According to transition-state theory on optB88-vdW//r2SCAN+rVV10, the reaction [CHO2]* + HfCp(NMe2)3 → NMe2* + [CHO2]Hf(C5H5)(NMe2)2* (HfCp(NMe2)3 = (cyclopentadienyl)tris(dimethylamido)hafnium) at a full inhibitor layer of HCOOH (bound by HCOOH + OH* → CHO2* + H2O; 6.7 per nm²), less one molecule per cell, on non-crystalline HfO$_2$ with 6.7 surface OH groups per square nanometer (surface cell area 1.19 nm², p = 10 Pa) (remark: not checked against measurements; from a constrained structure, not a true saddle; one patch of a glass that a learned potential made; the product can fall back, so it assumes a further step that takes 1 s; the top may be a constrained point on the way into the layer; with estimated vibrations) has a log10 of the net rate per site in s⁻¹, ignoring competing reactions (150 °C) of -3.3, a log10 of the net rate per site in s⁻¹, ignoring competing reactions (250 °C) of -6.6 and a log10 of the net rate per site in s⁻¹, ignoring competing reactions (350 °C) of -8.8. According to PBEsol on r2SCAN+rVV10 geometries, a freestanding Hf$_{0.5}$Zr$_{0.5}$O$_2$ membrane with (111) faces and 5 cation layers, derived from the polar oIII polymorph (Pca2_1) (polar c axis, layer-by-layer Hf/Zr ordering, coverage of 2 H$_2$O on each face with 1 H⁺ relocated from the positive to the negative face, both per 45 Å²) (remark: not checked against measurements; sensitive to the arrangement of H) has a vacuum level at the polarization's positive face minus that at its negative face of -0.03 eV. According to rev-vdW-DF2, CH$_3$CH(CH$_3$)OH(ads) → CH$_3$CH(CH$_2$)OH(ads) + H(ads) on Rh(111) at a CO precoverage of 9.9 nm⁻² (supercell area of 1.01 nm²) has a C-H distance in the transition state (breaking bond) of 1.58 Å, a magnitude of the transition state's imaginary frequency (rigid slab) of 783 cm-1, a net Bader charge on the adsorbate in the transition state of 0.20 e and a zero-point correction to the forward barrier of -0.16 eV. At the r2SCAN+rVV10 on r2SCAN geometries level, Mo_i in amorphous GeSe$_2$ (E$_F$ = (E$_{VBM}$ + E$_{CBM}$)/2) (remark: not checked against measurements; a learned potential made the glass; no lower charge was tried; the guest binds to a flaw of the glass in some cells) shows a most stable charge state of 0.00 e. According to B2GP-PLYP-D3(BJ)//ωB97X-D3(BJ), electron-impact ion-pair formation from gas-phase Fe(CO)$_4$(OH$_2$) producing Fe(CO)$_4$⁻ and H$_2$O⁺ (remark: not checked against measurements; the double hybrid and the other functionals disagree; spin-contaminated) has a thermochemical threshold energy at 0 K of 11.93 eV. At the RPBE on rescaled PBEsol geometries level, a suspended (111)-oriented film, 2.2 nm in thickness, of cobalt in Fm$\bar{3}$m, No. 225 (conduction along [1$\bar{2}$1] at 300 K, 11 atomic planes thick) (remark: not checked against measurements) shows a ballistic conductance per width of 34.3 G₀/nm, a ballistic conductance per cross-sectional area of 1.18 ×10¹⁵ S/m², a ratio to the bulk's ballistic conductance per area of 0.738, a ratio to the bulk's conductivity (at the same constant relaxation time) of 0.791 and a share of the ballistic conductance in the majority spin channel of 41 %. According to GGA-PBEsol, wurtzite ZnO doped with 8.33% Be on the cation sites ((0001) growth plane, 0% biaxial strain, disorder represented by a single quasi-random Zn$_{44}$Be$_4$O$_{48}$ supercell) (remark: the same calculation in r2SCAN+rVV10 missed its lab check) has an optical permittivity perpendicular to c of 4.83 and an optical permittivity along c of 4.92. At the transition-state theory on rev-vdW-DF2//r2SCAN+rVV10 level, MoOCl4 adsorbed on bare WC(0001), ending in W (surface cell area 0.88 nm², p = 10 Pa) (remark: not checked against measurements) shows a log10 of the equilibrium fractional coverage by the intact molecule, ignoring reactions (250 °C) of 0.0. At the r2SCAN-D4//ωB97X-D3(BJ) level, the gas-phase electron-impact dissociative ionization e + SiF$_2$(SH) → SiF$_2$⁺ + SH + 2e (remark: not checked against measurements) shows a thermochemical threshold energy at 0 K of 12.52 eV. At the ωB97M-V/SMD//B3LYP-D4 level, the aqueous-phase reaction between HF and GeH$_2$(SiH$_3$)$_2$ forming GeH$_2$F(SiH$_3$) and SiH$_4$ (1 M undissociated species in pure water, implicit solvent only) (remark: checked against only a few measurements; the continuum hydrates HF too weakly) shows a Gibbs energy of reaction at 25 °C of -35.2 kJ/mol and an electronic energy of reaction of -26.7 kJ/mol. According to HSE06 on r2SCAN geometries, a Ga atom (bonded to 4 O; 3.69 Å from the defect) at interstitial H (charge +1; as a hydroxyl; nearest metals Zn at 2.5 Å, Zn at 2.5 Å, In at 2.7 Å, Zn at 2.7 Å and In at 3.0 Å) in amorphous In-Ga-Zn oxide (In:Ga:Zn = 2:1:3) (remark: such values missed their lab check; a learned potential made the glass) has a quadrupole coupling C_Q of ⁷¹Ga of -13.7 MHz. According to ωB97X-D3(BJ), the product complex of the gas-phase silylation MoCl4 + Si2H6 → Mo(SiH3)Cl3 + SiH3Cl (triplet) has an entropy at 298 K and 1 bar relative to the separated reactants of -138.5 J/(mol K), a total Hirshfeld charge on the first reactant's atoms of -0.10 e and a net spin population on the first reactant's atoms of 1.97. According to a collision-limit estimate on ωB97M-V//PBE0-D3(BJ), the gas-phase reaction AgCl(NCMe) → AgCl + MeCN (NCMe: acetonitrile) (remark: not checked against measurements) has a log10 of an upper bound on the high-pressure rate constant in s⁻¹ (200 °C) of 5.6, a log10 of an upper bound on the high-pressure rate constant in s⁻¹ (300 °C) of 7.6 and a log10 of an upper bound on the high-pressure rate constant in s⁻¹ (400 °C) of 9.1. According to LAK, interstitial O in a stack of monoclinic HfO2(010) between W(110) electrodes with 5.6 more O per nm² (N = 9.4×10¹³ cm⁻², inside the electrode at 3.5 Å from interface 1) (remark: one site in one model; includes a wider rearrangement of the stack; only its sign was checked against measurements) has a shift of the electron barrier (positive if the effective work function rises) of 0.01 eV. At the ωB97M-V//ωB97X-D3(BJ) level, the gas-phase dissociation ZrF4(PMe3)⁻ → ZrF3(PMe3)⁻ + F (remark: not checked against measurements; a ground state's spin is unsure; the ion is at best metastable; a dipole-bound anion wouldn't show in this basis) shows a dissociation energy at 0 K of 6.40 eV. At the r2SCAN + SOC level, TiSi2-type titanium digermanide (r²SCAN geometry, a < b < c setting) shows a ballistic conductance per area (across the (111) plane) of 0.539 ×10¹⁵ S/m². At the r2SCAN meta-GGA level, an In atom (neighbours O at 2.07, 2.15, 2.15, 2.27, 2.29 and 2.31 Å; nearest metal Zn at 3.17 Å) in amorphous mixed oxide of indium, gallium and zinc in the atomic proportions 2:2:1 (defect-free quenched configuration #5) (remark: not checked against measurements; a learned potential made the glass) shows an initial-state In 1s binding-energy shift (relative to its element's mean in the defect-free film) of -0.21 eV. According to r2SCAN meta-GGA, an O atom (neighbours Zn at 1.96 Å (which has 4 O), Zn at 1.97 Å (4 O), Zn at 1.99 Å (3 O), Zn at 2.02 Å (5 O); 2.98 Å from the defect) at interstitial H (charge -1; as H on metal; nearest metals Zn at 1.7 Å, Zn at 1.8 Å, Zn at 2.6 Å, Zn at 3.3 Å and Zn at 3.3 Å) in amorphous ternary oxide containing gallium and zinc in a mole ratio of 1 to 5 (remark: such values missed their lab check; a learned potential made the glass; usually not the lowest form at this charge) has a quadrupole coupling C_Q of ¹⁷O of 2.74 MHz and a field-gradient asymmetry η of 0.54. At the HSE06 hybrid DFT level, an O vacancy near the interface of amorphous ZrO2 on amorphous Al2O3 (5.7 Å into the amorphous ZrO2 from interface 1, at a site bonded to 3 Zr) (remark: one site in one model; the glass itself may hold the carrier; this method missed its lab check; includes rebonding) shows a vertical level above valence band of amorphous ZrO2 (charge 0 to +1) of 3.52 eV, a relaxation energy after the vertical transition (charge 0 to +1) of 0.95 eV and a mass-weighted displacement ΔQ between the charge states (+1/0) of 5.5 amu^½ Å. According to CCSD(T)//ωB97X-D3(BJ), the gas-phase dissociative ionization e⁻ + Hf(NMe2)(OH) → Hf(OH)⁺ + NMe2 + 2 e⁻ (remark: not checked against measurements) has a thermochemical threshold energy at 0 K of 10.48 eV. At the CCSD(T)//PBE0-D3(BJ) level, the gas-phase reaction HfCp2Cl2 + H2O → HfCpCl2(OH) + CpH (remark: not checked against measurements; the barrier from the reactants' complex may be much higher) shows an activation enthalpy at 298 K (one step, from separated reactants) of 87.4 kJ/mol. According to ωB97M(2)//PBE0-D3(BJ), the gas-phase reaction Pt(MeCp)(CH3)3 → Pt(CH3)2 + cyclo[C(CH3)CHCH(CH3)CHCH] (remark: not checked against measurements) has a reaction enthalpy at 298 K of 174.8 kJ/mol. At the r2SCAN on r2SCAN+rVV10 geometries level, a C atom (bonded to 3 H and Si; one of 2 alike) of intact adsorbed SiMe2Cl2 on bare Si(100), with buckled dimers (p(2×2)) (coverage 0.85 per nm²) (remark: at best metastable, as a reacted form is lower) shows a Bader charge of C (ground state) of -0.77 e, a Bader charge of C (with the core hole, counting its charge) of -1.47 e and an adsorbate's gain of Bader electrons with the core hole (which overstates the charge transfer) of 0.13. At the rev-vdW-DF2//r2SCAN+rVV10 level, an inhibitor layer of ethanol (bound by EtOH → C2H5O* + ½ H2) on clean TiN(100) surface (surface cell area 1.78 nm²) (remark: r2SCAN+rVV10 missed its lab check on layers' densities and losses) shows a reaction energy per added molecule (from 4.5 to 5.6 per nm²) of -1.44 eV, a reaction energy per added molecule (from 5.6 to 6.2 per nm²) of -0.78 eV and a reaction energy per added molecule (from 6.2 to 6.7 per nm²) of -1.16 eV. At the optB86b-vdW on r2SCAN geometries level, Ag migration by the interstitial mechanism in WSi2 in I4/mmm (remark: not checked against measurements) shows a migration barrier (within the (001) plane) of 2.65 eV and a upper bound on the migration barrier (in all three dimensions) of 3.22 eV. At the ωB97X-D3(BJ) level, the abstraction reaction RhCl(PF₃)₂ + CH₃ → Rh(PF₃)₂ + CH₃Cl in the gas phase shows a Rh-Cl distance (reacting bond in the first reactant) of 2.26 Å, a Rh-Cl Mayer bond order (reacting bond in the first reactant) of 0.86 and a Hirshfeld charge on the Rh in the first reactant of 0.13 e. According to optB88-vdW//r2SCAN+rVV10, an inhibitor layer of butylamine (bound by BuNH2 + OH* → C4H10N* + H2O) on non-crystalline SiO$_2$ with 4.1 surface OH groups per square nanometer (surface cell area 1.45 nm²) (remark: r2SCAN+rVV10 missed its lab check on layers' densities and losses; one patch of a glass that a learned potential made; the slab has a lower form; this layer may not form) has a reaction energy per added molecule (from 0 to 0.7 per nm²) of -0.17 eV, a reaction energy per added molecule (from 0.7 to 1.4 per nm²) of 0.05 eV, a reaction energy per added molecule (from 1.4 to 2.1 per nm²) of 0.06 eV and a reaction energy per added molecule (from 2.1 to 2.8 per nm²) of -0.02 eV. According to ωB97M-V//ωB97X-D3(BJ), the gas-phase ion-pair formation e⁻ + TeOF → TeO⁺ + F⁻ + e⁻ (remark: not checked against measurements) has a thermochemical threshold energy at 0 K of 9.69 eV. At the r2SCAN with semicore states level, a Ga atom (bonded to 5 O at 1.82 to 2.06 Å) in amorphous ternary oxide containing indium and gallium in a mole ratio of 3 to 1 (defect-free quenched configuration #2) (remark: such values missed their lab check; a learned potential made the glass) shows a quadrupole coupling C_Q of ⁷¹Ga of -18.6 MHz. According to HSE06 hybrid DFT, O_i defect in amorphous In-Ga oxide, cation ratio In:Ga = 1:1 (site of a peroxide dumbbell at defect charge 0, one O lying 1.90 Å from Ga and 2.43 Å from In, its partner 2.12 and 2.14 Å from two In atoms, Fermi level at E$_C$, half of one O$_2$ molecule as reference) (remark: a learned potential made the glass; not checked against measurements, and a related check on crystals missed; one site in one model) has a formation energy (charge 0) of 1.07 eV and a formation energy (charge -2) of -0.38 eV. At the r2SCAN meta-GGA level, wurtzite AlN with Sc on 20.8% of the cation sites (stress-free, one quasi-random Al38Sc10N48 cell, lowest unconstrained path found for polarization reversal in 48 formula units) (remark: not checked against measurements) shows a switching barrier of 75.9 meV per formula unit. At the DFT-LDA level, the polar Pca2₁ phase of Hf$_{0.5}$Zr$_{0.5}$O$_2$ with 6.25 cat.% Ca and compensating vacancies on 3.12% of O sites (single-domain (111) epitaxial film at -2% in-plane biaxial strain, single Hf$_{15}$Zr$_{15}$Ca$_2$O$_{62}$ SQS, 1 ∥ long axis, 3 ∥ polarization defined relative to the fluorite phase) (remark: not checked against measurements) shows a piezoelectric constant e33 of -2.06 C/m², a piezoelectric constant e31 of -0.06 C/m², a piezoelectric constant e32 of -1.95 C/m², a piezoelectric constant e15 of 0.01 C/m² and a piezoelectric constant e24 of 0.70 C/m².